Calculated properties

With r2SCAN+U+rVV10, we obtain for a (312)-oriented surface of tin(II) tungstate (SnWO4) [P213, no. 198] a surface energy of 0.5 J/m2.
Calculations on a (100)-oriented surface of β-copper divanadate with r2SCAN+U+rVV10 yield a surface energy of 0.8 J/m2.
With r2SCAN meta-GGA, we obtain for a (001)-oriented surface of W24Mo3TcGeAs [P4mm, no. 99] a surface energy of 0.6 J/m2.
Calculations on a (121)-oriented surface of orthorhombic strontium tin oxide [Pnma, no. 62] with r2SCAN meta-GGA yield a surface energy of 1.4 J/m2.
With r2SCAN meta-GGA, we obtain for the (11-1) surface of Na3CdSbO5 [P-1] a surface energy of 0.9 J/m2.
Calculations on a (311)-oriented surface of ScRu2Al [Fm-3m, no. 225] with r2SCAN meta-GGA yield a surface energy of 2.1 J/m2.
Calculations on a (001)-oriented surface of Cd14SnTe16 [Cm, no. 8] with r2SCAN+rVV10 (remark: may be polar) yield a surface energy of 0.4 J/m2.
With r2SCAN meta-GGA, we obtain for a (20-21)-oriented surface of Zr6CuAu2 [P-62m, no. 189] a surface energy of 1.6 J/m2.